Computed values

[r2SCAN+rVV10] Ti2Si2O7 (C2/m), (110) surface: surface energy = 0.94 J/m²
[DFT-r2SCAN] CaSnF4 (P4/mmm), (0 0 1) slab (remark: may be polar): surface energy = 2.36 J/m²
[DFT-r2SCAN] Tb6ScS8 (Fm-3m), (1 0 0) slab: surface energy = 0.69 J/m²
[DFT-r2SCAN] Mn8Rh (I4/mmm), (2 1 1) slab: surface energy = 1.76 J/m²
[r2SCAN+rVV10] Ga2AlN3 (Cmc2_1), (1 1 0) slab: surface energy = 2.33 J/m²
[DFT-r2SCAN] BaAg2F4 (I4_1/a), (1 0 3) slab (remark: perhaps lowered by a distortion): surface energy = 0.41 J/m²
[DFT-r2SCAN] Li3Mg8Ag (C2/m), (1 1 1) slab: surface energy = 0.82 J/m²
[r2SCAN+U] Ca6CdMnO8 (P4/mmm), (1 0 0) slab: surface energy = 0.77 J/m²